According to r2SCAN meta-GGA, Co₄NbRu (space group No. 216) has a 4d-projected local density of states at the Fermi level per eV per niobium atom of 0.82, a 3d-projected local density of states at the Fermi level per eV per cobalt atom of 0.58 and a 4d-projected local density of states at the Fermi level per eV per ruthenium atom of 0.71.
According to r2SCAN+rVV10, Na₄Si₂SrTe₆ (space group No. 5) has a silicon 3p occupation number per atom of 2.5, a tellurium 5s occupation number per atom of 1.8, an occupied Te 5s band centre relative to the VBM of -10.06 eV, a tellurium 5p occupation number per atom of 4.8 and an occupied Te 5p band centre relative to the VBM of -1.38 eV.
According to r2SCAN meta-GGA, In₂LaSn₂ (space group No. 63) has a 5d-projected local density of states at the Fermi level per eV per lanthanum atom of 0.66, a 4f-projected local density of states at the Fermi level per eV per lanthanum atom of 0.16, a 5s-projected local density of states at the Fermi level per eV per indium atom of 0.17, a 5p-projected local density of states at the Fermi level per eV per indium atom of 0.26, a 5s-projected local density of states at the Fermi level per eV per tin atom of 0.060 and a 5p-projected local density of states at the Fermi level per eV per tin atom of 0.55.
At the r2SCAN meta-GGA level, BiCaPd₄ (space group No. 216) shows an average QTAIM charge of Ca of 1.39 e, an average QTAIM charge of Pd of -0.41 e and an average QTAIM charge of Bi of 0.26 e.
According to r2SCAN+rVV10, La₂PtSe (space group No. 166) has a volume-specific absorption cross-section σ_abs/V of a small sphere in H₂O (400–700 nm) of 11 μm²/μm³ and a volume-specific absorption cross-section σ_abs/V of a small sphere in H₂O (700–1350 nm) of 14 μm²/μm³.
At the r2SCAN meta-GGA level, B₆BaKO₁₂Y (space group No. 146) shows a volume per atom of 12.5 Å^3/atom.
According to r2SCAN with spin–orbit coupling, cubic spinel zinc orthogermanate has a spin-orbit-induced spin splitting in the valence band of 0.00 meV, a spin-splitting coefficient αVB of 0.00 eV Å, a SOC-induced conduction-band spin splitting of 0.00 meV and a spin-splitting strength α in the conduction band of 0.00 eV Å.
According to r2SCAN+rVV10, C₁₁H₁₆N₄O (space group No. 2) has a nitrogen 2p occupation number per atom of 3.2 and an occupied N 2p band centre relative to the VBM of -4.59 eV.